Computed values

Task: estimate the LDA result for Sr3HgSb2O9 (P-3m1).
Answer: density of electronic states g(E) within roughly 0.4 eV on either side of the Fermi level 0.275 states/eV per atom

Task: estimate the HSE result for WCo2Cu (I4/mmm).
Answer: calculated E_gap 0.00 eV

Q: What does GGA-PBEsol give for Na2SnBrI3 (I4mm) (P = 1.5 GPa)?
A: The calculated lowest direct bandgap is 0.572 eV.

Task: estimate the r²SCAN result for BeCdZnSe3 (Imm2) (-3.6% uniaxial strain along [010], other dimensions held).
Answer: calculated E_gap 1.89 eV